Calculated properties

Formula, Symmetry, System, Functional, γ_surf [J m⁻²]
PtNiSi₂ (100) surface, "Pmn2₁, orthorhombic", 7.0 Å film, DFT (PBE), 1.56